an O vacancy near the interface of monoclinic ZrO2(001) on amorphous SiO2, 4.6 Å into the amorphous SiO2 from interface 2, at a site bonded to 2 Si by hybrid DFT (HSE06) (remark: one site in one model; a metastable level; not converged with the cell's size; this method missed its lab check) -> +2/+1 transition energy with respect to the valence-band top of monoclinic ZrO$_2$ 3.09 eV, E$_C$(m-ZrO$_2$) − E(+2/+1) 2.12 eV, (+2/+1) charge transition level above the VBM of amorphous SiO$_2$ 3.70 eV, trap depth below the conduction band of amorphous SiO$_2$, +2/+1 transition 3.78 eV